compound  system  functional  remark  result
reaction AlH(CH<sub>3</sub>)<sub>2</sub>Cl(a) + Cu(a) → Al(CH<sub>3</sub>)<sub>2</sub>Cl(a) + CuH(a) on Al/Cu-terminated (101) θ-CuAl<sub>2</sub>  -  optB88-vdW//rev-vdW-DF2  the same calculation in rev-vdW-DF2 missed its lab check; a bond is so stretched that an adsorbate may be little more than its pieces; the saddle has no imaginary mode on a rigid slab  barrier height from the separately adsorbed reactants 0.32 eV
reaction Rh(MeCp)(chd)* + O* → Rh(MeCp)* + cyclo[CH(O)CH2CH2CHCHCH]* on Rh(111)  chd: 1,3-cyclohexadiene  RPBE//rev-vdW-DF2  only an estimate, as no saddle converged; further bonds break past the saddle  barrier height from the separately adsorbed reactants 2.86 eV
the reaction (CH3)2NNH2* + O* → CH3N(CH2)NH2* + OH* on Ru(0001) precovered with 9.8 O per nm²  1.02 nm² cell  rev-vdW-DF2  this method missed its lab check on clean surfaces' barriers  barrier height from the separately adsorbed reactants 1.24 eV; ΔE<sub>a</sub>,app (covered − clean), with gas-phase reference states 0.60 eV
elementary reaction Al(CH<sub>3</sub>)<sub>2</sub>Cl(ads) + ZrF<sub>4</sub>(ads) → Al(CH<sub>3</sub>)<sub>2</sub>ClF(ads) + ZrF<sub>3</sub>(ads) on the Al-terminated (110) surface of ZrAl<sub>3</sub> (D0_23)  -  rev-vdW-DF2  this method missed its lab check; only an estimate, as no saddle converged; further bonds break past the saddle  barrier height from the separately adsorbed reactants 1.39 eV
reaction Ir(cod)(Cp)* + O* → Ir(cod)* + cyclo[CH(O)CHCHCHCH]* on Ir(100)  cod: 1,5-cyclooctadiene  r2SCAN+rVV10//rev-vdW-DF2  the same calculation in rev-vdW-DF2 missed its lab check; the path may rise further; the barrier may be too low, as DFT didn't follow the whole path; only an estimate, as no saddle converged  barrier height from the separately adsorbed reactants 0.14 eV
the reaction WBr5* + B* → WBr4* + BBr* on W(110)  -  rev-vdW-DF2  this method missed its lab check; close to its periodic image, so may depend on the cell's size; the path's real top is probably higher; only an estimate, as no saddle converged; further bonds break past the saddle  barrier height from the separately adsorbed reactants 0.41 eV
the reaction MoO2F2* + Si* → MoO2F* + SiF* on Mo(110) precovered with 10.7 Si per nm²  1.12 nm² cell  rev-vdW-DF2  this method missed its lab check on clean surfaces' barriers; the surface itself rearranges; an adsorbed state may be short-lived  barrier height from the separately adsorbed reactants 0.49 eV
the reaction SiH4* + F* → SiH3* + HF* on Si-terminated tetragonal MoSi2(112) precovered with 9.7 F per nm²  1.24 nm² cell  rev-vdW-DF2  this method missed its lab check on clean surfaces' barriers; the surface itself rearranges; the layer rearranges into a higher form than its reference, and a lower one may exist; may include a further rebuilding of the surface  barrier height from the separately adsorbed reactants 2.34 eV; reverse activation energy relative to the separately adsorbed products 1.63 eV; ΔE<sub>a</sub>,app (covered − clean), with gas-phase reference states 1.22 eV
reaction Ni(tmeda)(C2H5)Cl* + H* → Ni(tmeda)Cl* + C2H6* on Al-terminated NiAl(100)  tmeda: tetramethylethylenediamine  RPBE//rev-vdW-DF2  a bond is so stretched that an adsorbate may be little more than its pieces; a pose with a barely broken bond is lower; an earlier saddle may be higher  barrier height from the separately adsorbed reactants 0.13 eV